DFT results

hybrid DFT (HSE06) predicts that antisite tantalum on the gallium sublattice (Ta<sub>Ga</sub>) in wolframite-type TaGaO<sub>4</sub> has a zero phonon line (hole capture at charge +1) of 4.38 eV, a relaxation energy (hole capture at charge +1) of 0.82 eV, a mean phonon energy (hole capture at charge +1) of 85 meV, a lower bound on the Huang Rhys factor (hole capture at charge +1) of 9.7, a classical barrier to nonradiative capture (hole capture at charge +1) of 3.84 eV and an emission peak if radiative (hole capture at charge +1) of 3.56 eV.

hybrid DFT (HSE06) gives the (111) orthorhombic Ag<sub>2</sub>O<sub>3</sub> surface (Fdd2) (terminated by O over Ag, from the bulk band edges) an electron affinity of 5.8 eV.

r2SCAN with HSE06 band edges gives an aluminum dopant on a silicon site (Al<sub>Si</sub>) in clinoenstatite (MgSiO<sub>3</sub>) (P2<sub>1</sub>/c) (4e (0.05, 0.16, 0.82), under optimal growth conditions for forming this defect) a formation energy with Fermi level at valence band top (charge +1) of 2.55 eV, a formation energy with Fermi level at valence band top (charge 0) of 1.86 eV and a formation energy with Fermi level at valence band top (charge -1) of 3.37 eV.

hybrid DFT (HSE06) predicts that the (100) surface of LaCu7O12 (Im-3) (ending in 2 O over 2 O and 4 Cu, from the bulk band edges) has an electron affinity of 5.5 eV.

DFT (r2SCAN) gives tetragonal ZnNi<sub>9</sub>Mo<sub>2</sub> (P4/mmm) a magnetisation of 0.17 T and a spin polarisation at Fermi level of 79 %.

DFT (r2SCAN) gives the (11-20) hexagonal Rh<sub>3</sub>CaB<sub>2</sub> surface (P6/mmm) (terminated by 2 Rh over CaRhB<sub>2</sub>) a work function of 3.9 eV.

r2SCAN+U predicts that a random alloy of Sr2V0.733Ir0.267O4 (I4/mmm) (remark: One of its two starts of the spins gave no result, and may have been far lower, so its energies are only upper limits) has a mean nearest neighbour distances (V–O) of 1.93 Å and a mean nearest neighbour distances (Ir–O) of 2.01 Å.

r2SCAN+rVV10 gives the (010) triclinic C<sub>3</sub>H<sub>12</sub>NNaO<sub>8</sub>P<sub>2</sub> surface (P-1) (terminated by O over H, from the bulk band edges) an electron affinity of 1.6 eV.

r2SCAN with HSE06 band edges gives the barium vacancy (V<sub>Ba</sub>) in orthorhombic ordered Ba<sub>1.5</sub>Ca<sub>0.5</sub>Si (Ibam) (on the 4a site, fractional coordinates 0, 0, 0.25) (remark: further charges may be stable) a transition level above valence band (-1/-2) of 0.09 eV and a transition level below conduction band (-1/-2) of 0.25 eV.

DFT (r2SCAN) gives the (010) orthorhombic SnSr<sub>2</sub>S<sub>5</sub> surface (P2<sub>1</sub>2<sub>1</sub>2) (terminated by S over SrS) an outer atoms move out from slab middle (S) of 0.01 Å.

DFT (r2SCAN) gives the (210) cubic AlY<sub>3</sub>C surface (Pm-3m) (terminated by half a layer of YAl over Y<sub>2</sub>C) a tensile surface stress averaged over directions of 0.9 N/m.

DFT (r2SCAN) gives the (101) orthorhombic Sr<sub>2</sub>Si surface (terminated by Sr over SrSi, from the bulk band edges) an electron affinity of 1.8 eV.